{"compound": "rocksalt GeTe", "experiment": "GeTe (amorphous): optical gap = 0.5 eV (300 K, photon energy where absorption coefficient is 100 cm-1, optical absorption)", "method": "SCAN", "remark": "doubtful: the gap is so narrow that the bands may be crossed or inverted", "theoretical VBM–CBM gap [eV]": 0.14}
{"compound": "TiTa2NbMo4", "space_group": "R-3m", "system": "(11-20) surface, 11.3 Å film", "method": "HSE12", "theoretical VBM–CBM gap [eV]": 0.00}
{"compound": "monoclinic TiSnS3Se", "space_group": "Cm", "system": "isolated sheet, 1L", "method": "HISS", "theoretical VBM–CBM gap [eV]": 0.72}
{"compound": "tetragonal La4Ag3Sn", "space_group": "I4/mmm", "method": "r2SCAN+SOC", "theoretical VBM–CBM gap [eV]": 0.00}
{"compound": "VPd2NiGe2", "space_group": "P-4m2", "system": "(001) surface, 13.3 Å film", "method": "hybrid DFT (HSE06)", "theoretical VBM–CBM gap [eV]": 0.00}
{"compound": "monoclinic Sr2Ag2In(010) slab", "space_group": "C2/c", "system": "film thickness 12.2 Å", "method": "hybrid DFT (HSE06)", "theoretical VBM–CBM gap [eV]": 0.00}
{"compound": "HgTe", "space_group": "C2", "experiment": "HgTe (phase not stated): band gap = 0.0 eV (zero-gap material)", "method": "r2SCANh", "theoretical VBM–CBM gap [eV]": 0.83}
{"compound": "tetragonal AuAl8(001) slab", "space_group": "I4/mmm", "system": "film thickness 6.0 Å", "method": "HSE03", "theoretical VBM–CBM gap [eV]": 0.00}